Within r²SCAN, the C atom at the Σ3 twist boundary on the (110) plane of bcc Mo (most energetically favourable interstice, solute density of one atom per 0.84 nm²) (remark: this method missed its lab check) is found to have an energy of the segregated solute minus that of the solute on an interstitial site in bulk Mo of -1.27 eV.